Calculated properties

Compound	System	Functional	Remark	Result
the aqueous cleavage of the Si-N bond of Si(NH2)2(OH)-NHSiH3 (a cluster model of silicon nitride) by HF	3 further explicit waters, etchant at 1 mol/L, associative path	ωB97M-V/SMD//B3LYP-D4	this method missed its lab check	ΔG of the reactant complex vs. separated reactants (25 °C) -4.0 kJ/mol; free energy of the Si–O bond-forming transition state TS1 relative to the isolated reactants at 25 °C 17.2 kJ/mol; free-energy difference at 25 °C (first intermediate, an adduct, minus separated reactants) -1.2 kJ/mol; relative Gibbs energy of the adduct INT2 (25 °C, separated reactants as zero) -8.0 kJ/mol; TS3 Gibbs energy vs. free reactants (3 H transfers, 25 °C) 15.4 kJ/mol; free energy of adduct intermediate IM3 with respect to the isolated reactants at 25 °C -47.8 kJ/mol
acid hydrolysis of the Si-O bond in the silicon oxynitride cluster model Si(NHSiH<sub>3</sub>)(OSiH<sub>3</sub>)(OH)-OSiH<sub>3</sub> by aqueous H<sub>3</sub>O⁺	associative pathway, 3 additional explicit waters, etchant concentration 1 mol/L	LC-ωPBE-D3(BJ)/SMD//B3LYP-D4	this method missed its lab check	ΔG of the reactant complex vs. separated reactants (25 °C) 29.6 kJ/mol; free energy of the Si–O bond-forming transition state TS1 relative to the isolated reactants at 25 °C 50.9 kJ/mol; free-energy difference at 25 °C (first intermediate, an adduct, minus separated reactants) 27.6 kJ/mol; relative Gibbs energy of the adduct INT2 (25 °C, separated reactants as zero) 40.4 kJ/mol; G<sub>rel</sub> of the 3rd TS (H transfer, T = 25 °C, zero at separated reactants) 47.0 kJ/mol; free energy of adduct intermediate IM3 with respect to the isolated reactants at 25 °C 47.3 kJ/mol
HF attack on a SiH(GeH<sub>3</sub>)(SiH<sub>3</sub>)-GeH<sub>3</sub> cluster representing SiGe with Si–Ge bond rupture in aqueous medium	associative pathway, 3 additional explicit waters, etchant concentration 1 mol/L	LC-ωPBE-D3(BJ)/SMD//B3LYP-D4	this method missed its lab check	ΔG of the reactant complex vs. separated reactants (25 °C) 26.2 kJ/mol; free-energy difference at 25 °C (first intermediate, an adduct, minus separated reactants) 89.0 kJ/mol; free energy of the second transition state (Si–Ge bond breaking) relative to the isolated reactants at 25 °C 121.7 kJ/mol; ΔG(separated reactants → Int2) at 25 °C, with the bond cleaved and a new substituent on the central atom 116.3 kJ/mol; product-complex free energy at 25 °C, referenced to the free reactants -13.5 kJ/mol
reaction Si(OH)<sub>2</sub>F-SiH<sub>3</sub> + OH⁻ (Si-Si cleavage, aqueous, Si cluster model)	associative pathway, 3 additional explicit waters, etchant concentration 1 mol/L	DLPNO-CCSD(T)/CBS//B3LYP-D4 plus ωB97M-V/SMD solvation	this method missed its lab check	ΔG of the reactant complex vs. separated reactants (25 °C) -22.4 kJ/mol; free energy of the Si–O bond-forming transition state TS1 relative to the isolated reactants at 25 °C 28.8 kJ/mol; free-energy difference at 25 °C (first intermediate, an adduct, minus separated reactants) -23.4 kJ/mol; free energy of the second transition state (Si–Si bond breaking) with respect to the isolated reactants at 25 °C 6.8 kJ/mol; ΔG(separated reactants → Int2) at 25 °C, with the bond cleaved and a new substituent on the central atom -23.5 kJ/mol; G<sub>rel</sub> of the 3rd TS (H transfer, T = 25 °C, zero at separated reactants) -20.5 kJ/mol
Si-N bond breaking by H2O (H<sub>3</sub>PO<sub>4</sub>-assisted, aqueous, Si3N4 cluster model SiF<sub>3</sub>-NHSiH<sub>3</sub>)	associative pathway, 3 additional explicit waters, etchant concentration 1 mol/L	DLPNO-CCSD(T)/CBS//B3LYP-D4 plus ωB97M-V/SMD solvation	this method missed its lab check	ΔG of the reactant complex vs. separated reactants (25 °C) 23.2 kJ/mol; free-energy difference at 25 °C (first intermediate, an adduct, minus separated reactants) 25.1 kJ/mol; TS2 free energy vs. free reactants (2 H transfers, 25 °C) 56.3 kJ/mol; relative Gibbs energy of the adduct INT2 (25 °C, separated reactants as zero) -6.5 kJ/mol; ΔG(isolated reactants → TS3) at 25 °C with the Si-O bond forming in TS3 13.7 kJ/mol; free energy of adduct intermediate IM3 with respect to the isolated reactants at 25 °C -14.5 kJ/mol
cleavage of the Si–O bond by aqueous HF<sub>2</sub>⁻ in the Si(OH)<sub>3</sub>-OSiH<sub>3</sub> cluster model of SiO<sub>2</sub>	associative pathway, 2 additional explicit waters, etchant concentration 1 mol/L	ωB97M-V/C-PCM//B3LYP-D4	this method missed its lab check	ΔG of the reactant complex vs. separated reactants (25 °C) -0.9 kJ/mol; free energy of the Si–F bond-forming transition state TS1 relative to the isolated reactants at 25 °C 39.8 kJ/mol; free-energy difference at 25 °C (first intermediate, an adduct, minus separated reactants) 22.4 kJ/mol; relative free energy of the second transition structure (H transfer) at 25 °C, with the sum of the isolated reactants set to zero 33.7 kJ/mol; relative Gibbs energy of the adduct INT2 (25 °C, separated reactants as zero) 34.9 kJ/mol; G<sub>rel</sub> of the 3rd TS (Si-O bond-breaking step, T = 25 °C, zero at isolated reactants) 38.8 kJ/mol
aqueous-phase Y–O bond scission by HF + H<sub>3</sub>O⁺ in the Y<sub>2</sub>O<sub>3</sub> model cluster YCl<sub>2</sub>(H<sub>2</sub>O)-OY(OH)<sub>2</sub>(H<sub>2</sub>O)	route starting with metal binding of the new group, in 1 M pre-associated etchant with 3 extra explicit solvent waters	LC-ωPBE-D3(BJ)/SMD//B3LYP-D4	this method missed its lab check; includes the metal's uptake of water; the metal may hold too few waters; forms with a further bridge, which can be much lower, were left out	ΔG of the reactant complex vs. separated reactants (25 °C) -188.8 kJ/mol; free energy of the Y–F bond-forming transition state TS1 relative to the isolated reactants at 25 °C -169.3 kJ/mol; free energy at 25 °C of the intermediate with the bond unbroken and a new non-aqua ligand on the metal centre, relative to the isolated reactants -219.2 kJ/mol; free energy of the second transition state (Y–O bond breaking) relative to the isolated reactants at 25 °C -162.2 kJ/mol; product-complex free energy at 25 °C, referenced to the free reactants -174.4 kJ/mol
Si-O hydrolysis of Si(OH)<sub>3</sub>-OHf(OH)<sub>3</sub> (Hf silicate cluster) aided by H<sub>3</sub>PO<sub>4</sub>(aq)	associative pathway, 3 additional explicit waters, etchant concentration 1 mol/L	PBE0-D3(BJ)/SMD//B3LYP-D4	this method missed its lab check; includes the metal's uptake of water; the metal may hold too few waters; forms with a further bridge, which can be much lower, were left out	ΔG of the reactant complex vs. separated reactants (25 °C) -70.8 kJ/mol; first transition-state free energy with respect to infinitely separated reactants (silicon–oxygen bond formation and hydrogen transfer, 25 °C) 15.1 kJ/mol; free-energy difference at 25 °C (first intermediate, an adduct, minus separated reactants) 6.3 kJ/mol; relative free energy of the second transition structure (H transfer) at 25 °C, with the sum of the isolated reactants set to zero 9.4 kJ/mol; relative Gibbs energy of the adduct INT2 (25 °C, separated reactants as zero) 15.4 kJ/mol; product-complex free energy at 25 °C, referenced to the free reactants -61.3 kJ/mol
hydrolytic cleavage of the tantalum–oxygen bond of the Ta<sub>2</sub>O<sub>5</sub> model compound TaO(OH)<sub>2</sub>-OTaO(OH)<sub>2</sub> by H<sub>3</sub>O⁺ in aqueous acid	1 further explicit water, etchant at 1 mol/L, hydrolysis	PBE0-D3(BJ)/SMD//B3LYP-D4	this method missed its lab check; includes the metal's uptake of water; the metal may hold too few waters; with so few waters the separated reactants lie too high, so the etchant seems too reactive; forms with a further bridge, which can be much lower, were left out	ΔG of the reactant complex vs. separated reactants (25 °C) -42.2 kJ/mol; product-complex free energy at 25 °C, referenced to the free reactants 3.4 kJ/mol
the aqueous cleavage of the Si-H bond of Si(GeH3)3-H (a cluster model of SiGe) by HF	3 further explicit waters, etchant at 1 mol/L, associative path	ωB97M-V/C-PCM//B3LYP-D4	this method missed its lab check	ΔG of the reactant complex vs. separated reactants (25 °C) 45.2 kJ/mol; ΔG(separated reactants → intermediate adduct) at 25 °C 104.1 kJ/mol; Gibbs free energy of TS2 (Si–H bond cleavage with H transfer) relative to the separated reactants at 25 °C 97.0 kJ/mol; product-complex free energy at 25 °C, referenced to the free reactants -24.7 kJ/mol
the aqueous cleavage of the Si-N bond of Si(NH2)2F-NHSiH3 (a cluster model of silicon nitride) by H3PO4	6 further explicit waters, etchant at 1 mol/L, associative path	LC-ωPBE-D3(BJ)/SMD//B3LYP-D4	this method missed its lab check	ΔG of the reactant complex vs. separated reactants (25 °C) -4.7 kJ/mol; free energy of the Si–O bond-forming transition state TS1 relative to the isolated reactants at 25 °C -4.1 kJ/mol; free-energy difference at 25 °C (first intermediate, an adduct, minus separated reactants) -50.8 kJ/mol; relative free energy of the second transition structure (H transfer) at 25 °C, with the sum of the isolated reactants set to zero -44.3 kJ/mol; relative Gibbs energy of the adduct INT2 (25 °C, separated reactants as zero) -77.3 kJ/mol; ΔG(isolated reactants → TS3) at 25 °C with the Si-O bond forming in TS3 -47.5 kJ/mol
aqueous oxidation of the Si-Si bond of Si(OH)3-SiH3 (a cluster model of silicon) by H2O2 with F⁻	3 extra waters included explicitly, relative to the preassociated etchant at 1 M, multistep oxidation path	ωB97M-V/C-PCM//B3LYP-D4	this method missed its lab check	ΔG of the reactant complex vs. separated reactants (25 °C) -0.5 kJ/mol; relative Gibbs free energy of TS1 (Si-O bond forming and 2 H transfers, 25 °C, separated reactants set to zero) 62.2 kJ/mol; ΔG(separated reactants → intermediate adduct) at 25 °C 47.6 kJ/mol; Gibbs free energy of TS2 (Si–O formation, Si–Si and O–O cleavage, H transfer) relative to the separated reactants at 25 °C 70.4 kJ/mol; product-complex free energy at 25 °C, referenced to the free reactants -552.4 kJ/mol
Si–Sn oxidation by HO<sub>2</sub>⁻(aq) in SiGeSn modeled as the SiF<sub>3</sub>-SnH<sub>3</sub> cluster	explicit solvation by 3 extra waters, 1 molar etchant, oxidation in more than one elementary step	r2SCAN-D4/SMD//B3LYP-D4	this method missed its lab check	ΔG of the reactant complex vs. separated reactants (25 °C) 17.5 kJ/mol; first transition-state free energy with respect to infinitely separated reactants (silicon–oxygen bond formation and hydrogen transfer, 25 °C) 19.3 kJ/mol; free-energy difference at 25 °C (first intermediate, an adduct, minus separated reactants) -59.7 kJ/mol; free energy of the second transition state (Si–Sn bond breaking) relative to the isolated reactants at 25 °C -43.3 kJ/mol; ΔG(separated reactants → Int2) at 25 °C, with the bond cleaved and a new substituent on the central atom -75.3 kJ/mol; Gibbs free energy of intermediate 3 (bond cleaved, new group on the central atom) relative to the separated reactants at 25 °C -60.8 kJ/mol
Si–O bond cleavage in Si(OSiH<sub>3</sub>)<sub>2</sub>(OH)-OSiH<sub>3</sub> (a cluster model of SiO<sub>2</sub>) by aqueous F⁻ in the presence of NH<sub>4</sub>⁺	1 M pre-complexed etchant, +3 explicit H2O, associative route	r2SCAN-D4/SMD//B3LYP-D4	this method missed its lab check	ΔG of the reactant complex vs. separated reactants (25 °C) 12.8 kJ/mol; free energy of the Si–F bond-forming transition state TS1 relative to the isolated reactants at 25 °C 38.6 kJ/mol; ΔG(separated reactants → intermediate adduct) at 25 °C 23.3 kJ/mol; free energy of the second transition state (Si–O bond breaking) relative to the isolated reactants at 25 °C 63.7 kJ/mol; product-complex free energy at 25 °C, referenced to the free reactants 18.8 kJ/mol
the aqueous cleavage of the Si-O bond of SiH2(OH)-OSiH3 (a cluster model of hydrogen silsesquioxane) by HF with H3O⁺	3 further explicit waters, etchant at 1 mol/L, its parts already together, associative path	ωB97M-V/C-PCM//B3LYP-D4	this method missed its lab check	ΔG of the reactant complex vs. separated reactants (25 °C) 30.7 kJ/mol; relative Gibbs free energy of TS1 (Si-F bond forming and 3 H transfers, 25 °C, separated reactants set to zero) 64.8 kJ/mol; free-energy difference at 25 °C (first intermediate, an adduct, minus separated reactants) 20.1 kJ/mol; relative Gibbs energy of the adduct INT2 (25 °C, separated reactants as zero) 63.5 kJ/mol; free energy of adduct intermediate IM3 with respect to the isolated reactants at 25 °C 26.4 kJ/mol; product-complex free energy at 25 °C, referenced to the free reactants 14.3 kJ/mol
aqueous cleavage of the Si-O bond of SiH2(OSiH3)-OSiH3 (a cluster model of hydrogen silsesquioxane) by acid hydrolysis with H3O⁺	associative pathway, 3 additional explicit waters, etchant concentration 1 mol/L	r2SCAN-D4/SMD//B3LYP-D4	this method missed its lab check; probably too high, as the hydronium must stay beside the bond	ΔG of the reactant complex vs. separated reactants (25 °C) 39.7 kJ/mol; first transition-state free energy with respect to infinitely separated reactants (silicon–oxygen bond formation and hydrogen transfer, 25 °C) 76.6 kJ/mol; ΔG(separated reactants → intermediate adduct) at 25 °C 72.1 kJ/mol; ΔG<sub>TS2</sub> (Si-O breaking + H transfer, T = 25 °C, relative to the free reactants) 77.3 kJ/mol; product-complex free energy at 25 °C, referenced to the free reactants 45.8 kJ/mol
hydrolytic cleavage of the scandium–oxygen bond of the Sc<sub>2</sub>O<sub>3</sub> model compound Sc(OH)<sub>2</sub>(H<sub>2</sub>O)-OSc(OH)<sub>2</sub>(H<sub>2</sub>O) by H<sub>3</sub>O⁺ in aqueous acid	hydrolysis reaction, 3 additional explicit waters, etchant concentration 1 mol/L	ωB97M-V/SMD//B3LYP-D4	this method missed its lab check; includes the metal's uptake of water; the metal may hold too few waters; forms with a further bridge, which can be much lower, were left out	ΔG of the reactant complex vs. separated reactants (25 °C) -117.8 kJ/mol; Gibbs free energy of activation for Sc–O bond cleavage at 25 °C relative to the separated reactants -53.3 kJ/mol; product-complex free energy at 25 °C, referenced to the free reactants -60.2 kJ/mol
cleavage of the Si–N bond by aqueous HF<sub>2</sub>⁻ in the Si(CH<sub>3</sub>)<sub>2</sub>(NH<sub>2</sub>)-NHSiH<sub>3</sub> cluster model of SiCN	associative pathway, 3 additional explicit waters, etchant concentration 1 mol/L	LC-ωPBE-D3(BJ)/SMD//B3LYP-D4	this method missed its lab check	ΔG of the reactant complex vs. separated reactants (25 °C) 10.9 kJ/mol; free energy of the Si–F bond-forming transition state TS1 relative to the isolated reactants at 25 °C 58.0 kJ/mol; free-energy difference at 25 °C (first intermediate, an adduct, minus separated reactants) -7.1 kJ/mol; relative Gibbs energy of the adduct INT2 (25 °C, separated reactants as zero) 67.1 kJ/mol; product-complex free energy at 25 °C, referenced to the free reactants -12.8 kJ/mol
the aqueous cleavage of the Si-Si bond of Si(OH)3-SiH3 (a cluster model of silicon) by water (helped by HF)	3 further explicit waters, etchant at 1 mol/L, associative path	r2SCAN-D4/SMD//B3LYP-D4	this method missed its lab check	ΔG of the reactant complex vs. separated reactants (25 °C) 16.4 kJ/mol; ΔG(separated reactants → intermediate adduct) at 25 °C 64.8 kJ/mol; ΔG(TS2) vs. separated reactants (Si–Si cleavage, 5 H transfers, 25 °C) 97.1 kJ/mol; product-complex free energy at 25 °C, referenced to the free reactants -89.0 kJ/mol
the aqueous cleavage of the Ge-Ge bond of Ge(GeH3)F2-GeH3 (a cluster model of germanium) by OH⁻	3 further explicit waters, etchant at 1 mol/L, associative path	LC-ωPBE-D3(BJ)/SMD//B3LYP-D4	this method missed its lab check	ΔG of the reactant complex vs. separated reactants (25 °C) 41.7 kJ/mol; free-energy difference at 25 °C (first intermediate, an adduct, minus separated reactants) -37.9 kJ/mol; ΔG(separated reactants → Int2) at 25 °C, with the bond cleaved and a new substituent on the central atom 68.8 kJ/mol; G<sub>rel</sub> of the 3rd TS (H transfer, T = 25 °C, zero at separated reactants) 74.4 kJ/mol; product-complex free energy at 25 °C, referenced to the free reactants -51.7 kJ/mol
aqueous cleavage of the Al-O bond of [Al(OH)3-OSi(OH)3]⁻ (a cluster model of a silicate of Al) by H2O2 (keeping its O-O bond)	1 M etchant, 3 more waters treated explicitly, bond from the metal to the incoming group forms first	PBE0-D3(BJ)/SMD//B3LYP-D4	this method missed its lab check; includes the metal's uptake of water; the metal may hold too few waters; forms with a further bridge, which can be much lower, were left out	ΔG of the reactant complex vs. separated reactants (25 °C) -10.2 kJ/mol; relative Gibbs free energy of TS1 (Al-O bond forming and 3 H transfers, 25 °C, separated reactants set to zero) 63.3 kJ/mol; relative Gibbs energy of intermediate 1 (bond intact, new group other than H2O on the metal center, 25 °C, separated reactants = 0) 1.7 kJ/mol; TS2 free energy vs. free reactants (2 H transfers, 25 °C) 61.5 kJ/mol; G<sub>rel</sub> of intermediate 2 after coordination of a new non-water ligand to the metal and before bond cleavage (25 °C, reference: separated reactants) 49.7 kJ/mol; product-complex free energy at 25 °C, referenced to the free reactants 21.4 kJ/mol
aqueous cleavage of the Al-O bond of Al(OH)2(H2O)-OSi(OH)3 (a cluster model of a silicate of Al) by acid hydrolysis with H3O⁺	hydrolysis reaction, 3 additional explicit waters, etchant concentration 1 mol/L	LC-ωPBE-D3(BJ)/SMD//B3LYP-D4	this method missed its lab check; includes the metal's uptake of water; the metal may hold too few waters; forms with a further bridge, which can be much lower, were left out	ΔG of the reactant complex vs. separated reactants (25 °C) -12.4 kJ/mol; Gibbs free energy of activation for Al–O bond cleavage at 25 °C relative to the separated reactants 25.3 kJ/mol; product-complex free energy at 25 °C, referenced to the free reactants 8.5 kJ/mol
the aqueous cleavage of the Si-O bond of Si(OH)3-OSi(OH)3 (a cluster model of SiO2) by water	2 further explicit waters, in pure water, associative path	LC-ωPBE-D3(BJ)/SMD//B3LYP-D4	this method missed its lab check	ΔG of the reactant complex vs. separated reactants (25 °C) 3.7 kJ/mol; free-energy difference at 25 °C (first intermediate, an adduct, minus separated reactants) 61.2 kJ/mol; relative Gibbs energy of the adduct INT2 (25 °C, separated reactants as zero) 89.1 kJ/mol; TS3 free energy vs. free reactants (H transfer with Si-O bond rupture, 25 °C) 89.4 kJ/mol; product-complex free energy at 25 °C, referenced to the free reactants 24.2 kJ/mol
aqueous cleavage of the Si-O bond of Si(OH)3-OAl(OH)3⁻ (a cluster model of a silicate of Al) by OH⁻	associative pathway, 3 additional explicit waters, etchant concentration 1 mol/L	PBE0-D3(BJ)/SMD//B3LYP-D4	this method missed its lab check; continuum solvation is poor at so high a charge; includes the metal's uptake of water; the metal may hold too few waters; forms with a further bridge, which can be much lower, were left out	ΔG of the reactant complex vs. separated reactants (25 °C) -0.2 kJ/mol; free energy of the Si–O bond-forming transition state TS1 relative to the isolated reactants at 25 °C 61.9 kJ/mol; free-energy difference at 25 °C (first intermediate, an adduct, minus separated reactants) 50.3 kJ/mol; relative Gibbs energy of the adduct INT2 (25 °C, separated reactants as zero) 76.5 kJ/mol; product-complex free energy at 25 °C, referenced to the free reactants 15.5 kJ/mol